DFT results

BaTi₂As₂O (P4/mmm) was studied in DFT (r2SCAN), where its magnetic moment equals 0.00 μB per atom.
Within r2SCAN+rVV10, TlGa₄P₅ (I4̄) is found to have a magnetic moment of 0.00 μB per atom.
Within r2SCAN+rVV10, Tl₄Au₃Te₄ (P2/m) is found to have a magnetic moment of 0.00 μB per atom.
In₂PS (P2/m) was studied in DFT (r2SCAN), where its magnetic moment equals 0.00 μB per atom.
Within DFT (r2SCAN), K2TiS3 (Cmcm) is found to have a magnetic moment of 0.00 μB per atom.
CoBO₃ (R3̄c) was studied in DFT (PBE), where its magnetic moment equals 0.00 μB per atom.
Within DFT (r2SCAN), Cs₃CuZrS₄ (P2₁) is found to have a magnetic moment of 0.00 μB per atom.
Ruddlesden–Popper K₂La₂Ti₃O₁₀ was studied in DFT (PBE), where its magnetic moment equals 0.00 μB per atom.
Within DFT (r2SCAN), Cs3AgSn4 (Pmmn) is found to have a magnetic moment of 0.00 μB per atom.
Within DFT (PBE), BaMgTiO4 (Cc) is found to have a magnetic moment of 0.00 μB per atom.
TaWC2 (R-3m) was studied in DFT (r2SCAN), where its magnetic moment equals 0.00 μB per atom.
Na₂Ca₂O₃ (I4₁md) was studied in DFT (PBE), where its magnetic moment equals 0.00 μB per atom.
barium metasilicate (Cmc2₁) was studied in PBE0, where its magnetic moment equals 0.00 μB per atom.
Within r2SCAN+rVV10, Eu₂SeCl₂ (P3̄m1) is found to have a magnetic moment of 2.80 μB per atom.
SrCa₂P₂ (P3̄m1) was studied in r2SCANh, where its magnetic moment equals 0.00 μB per atom.
Within DFT (r2SCAN), Sc₆Mg₂H₁₁ (P3m1) is found to have a magnetic moment of 0.00 μB per atom.
Within DFT (r2SCAN), Co₃AlS₈ (R3̄) is found to have a magnetic moment of 0.33 μB per atom.
KBa₂GdO₄ (I4̄2m) was studied in DFT (r2SCAN) (remark: the magnetic order is undecided), where its magnetic moment equals 0.88 μB per atom.
Within r2SCAN+rVV10, RbTlPb₂S₃ (P1̄) is found to have a magnetic moment of 0.00 μB per atom.
LaGaAlH (I4₁md) was studied in DFT (r2SCAN), where its magnetic moment equals 0.00 μB per atom.
Within DFT (r2SCAN), LiV₂H₆ (I4/mmm) is found to have a magnetic moment of 0.00 μB per atom.
Within r2SCAN+rVV10, CuNi(OH)₂F₂ (P2₁) is found to have a magnetic moment of 0.00 μB per atom.
Within r2SCAN+rVV10, ZnSiTe3 (C2/m) is found to have a magnetic moment of 0.00 μB per atom.
TaRu₃ (P6₃/mmc) was studied in DFT (PBE), where its magnetic moment equals 0.00 μB per atom.